Calculated properties

According to harmonic transition-state theory on RPBE//rev-vdW-DF2, scission of surface-bound Rh(CH3)(CO)2 into surface-bound Rh(CO)2 and CH3 on Rh(211) has a log10 k_f(200 °C) in s⁻¹ of 12.7, a log10 k_f(300 °C) in s⁻¹ of 12.7, a log10 k_f(400 °C) in s⁻¹ of 12.8 and a base-10 logarithm of the per-site reverse rate constant in s⁻¹ at 300 °C and unit coverages of 9.2.

At the PBEsol ΔSCF on r²SCAN+rVV10 geometries level, a Si atom (bonded to N and 3 C) of intact adsorbed SiMe3(NMe2) on (001)-oriented anatase TiO2 after surface hydroxylation (4.7 × 10¹⁴ terminal OH groups/cm²) (at a coverage of 0.78/nm²) (remark: its lab check passed, but had no case like this; the real surface's full reconstruction is left out; at best metastable, as a reacted form is lower) shows a Si 2p3/2 core-level binding energy (CLBE, from the surface's pre-adsorption vacuum level, aligned to one measured peak) of 105.86 eV.

At the optB88-vdW//rev-vdW-DF2 level, loss of the cyclo-CCHCHCHCH ligand from Mo(cyclo-CCHCHCHCH)(CH2CHCH2)(CO)2* to the Mo(111) surface, leaving Mo(CH2CHCH2)(CO)2* (remark: the same calculation in rev-vdW-DF2 missed its lab check; the saddle has no imaginary mode on a rigid slab; the barrier may be far too high, as the path may not begin at the reactant's lowest pose) shows an E_a from the adsorbed reactant of 0.36 eV.

According to r²SCAN+rVV10, a freestanding Hf0.5Zr0.5O2 membrane with (111) faces and 2 cation layers, derived from the monoclinic P21/c polymorph (Hf and Zr alternating plane by plane, 4 surface O swapped for 2 F apiece on each side of a cell of area 49 Å²) (remark: not checked against measurements; it may have no barrier to the lower form; only metastable) has a mean bond length of F bound to 1 cation (at the face with the higher vacuum level) of 1.91 Å, a mean Bader charge of F bound to 1 cation (at the face with the higher vacuum level) of -0.67 e, a mean bond length of fluorine with 2 cation neighbours on the face of higher vacuum level E_vac of 2.09 Å, an average partial charge (Bader) of F with cation coordination number 2 at the higher-vacuum-level termination of -0.73 e, a mean bond length of fluorine with 3 cation neighbours on the face of higher vacuum level E_vac of 2.20 Å and an average partial charge (Bader) of F with cation coordination number 3 at the higher-vacuum-level termination of -0.77 e.

At the HSE06 on r²SCAN geometries level, the 24 In atoms in amorphous mixed oxide of indium, gallium and zinc in the atomic proportions 2:1:3 (quenched structure 1, no defects) (remark: such values missed their lab check, which had only other elements; a learned potential made the glass) shows an absolute indium-115 quadrupolar coupling C_Q averaged over all indium atoms of 207 MHz, an average absolute ¹¹⁵In NQCC (C_Q) across the 5 sites bonded to 5 O atoms of 232 MHz and an average absolute ¹¹⁵In NQCC (C_Q) across the 18 sites bonded to 6 O atoms of 200 MHz.

At the CCSD(T)//ωB97X-D3(BJ) level, the gas-phase dissociative ionization e⁻ + BH3(py) → BH3 + pyridine⁺ + 2 e⁻ (py: pyridine) (remark: not checked against measurements) shows a thermochemical threshold at 0 K of 10.54 eV.

According to rev-vdW-DF2, the bond scission of adsorbed CH3C(CH2)(O)C(CH)CH2 that gives CH3C(CH)(O)C(CH)CH2* and H* on ruthenium (10-11) (remark: not checked against measurements) has a reaction energy relative to isolated adsorbed species, without coadsorbate interactions of 0.00 eV.

According to PBEsol on rescaled r²SCAN geometries, the point defect F_i in HfN (Fm-3m) (in equilibrium with HF and H2 at 1 bar each, compound phases excluded) (remark: not checked against measurements) has a log₁₀ solubility of F (F/host atomic ratio) at 100 °C of -50.2, a log₁₀ solubility of F (F/host atomic ratio) at 400 °C of -30.2 and a log₁₀ solubility of F (F/host atomic ratio) at 800 °C of -20.8.